[r2SCAN on r2SCAN+rVV10 geometries] bare Ir(111) slab, surface Ir atom (bonded to 9 Ir, and to O of the adsorbate; level with the adsorbate-free surface's top heavy atom) beside reacted SOCl2 (split into OS (on Ir) and 2 × Cl (on Ir)), surface coverage 0.98 nm⁻² (remark: other products may be lower): ground-state Bader charge of Ir = 0.22 e, Bader charge on core-ionised Ir, counting the hole's positive charge = 0.04 e